reaction hfac* + O* → CF3C(O)CC(CF3)O* + OH* on Ir(211), hfac: hexafluoroacetylacetonate / RPBE//rev-vdW-DF2 (remark: a much lower path may exist) / activation barrier with respect to the separately adsorbed reactants: 1.77 eV
clean Ru(0001), F atom (bonded to 3 Ru of the surface) of adsorbed atomic F, adsorbed at an areal density of 0.99/nm² / r2SCAN on r2SCAN+rVV10 geometries / initial-state Bader charge of F (no core hole): -0.66 e / Bader charge on core-ionised F, counting the hole's positive charge: -0.05 e / Bader electrons gained by the adsorbate upon core-hole creation (overestimates the charge transfer): 0.40
gas-phase ion-pair formation e⁻ + SeMe(iPr) → SeMe⁻ + iPr⁺ + e⁻ / CCSD(T)//ωB97X-D3(BJ) (remark: not checked against measurements) / minimum energy thermochemically required for the reaction at 0 K: 8.25 eV
C (carbon) (Fd3̄m), recoiling C atom, PKA bonded to 4 C, 184-atom supercell, T = 0 K, recoil about 3° off [111] and 3° from the direction to a bonded neighbor, impact parameter 0.1 Å with the C atom 1.5 Å ahead, single trajectory at a PKA energy of 35.7 eV / HSE06 on r2SCAN geometries (remark: not checked against measurements; run without spin, though a magnetic state lies lower) / stored energy of the relaxed damage: 17.44 eV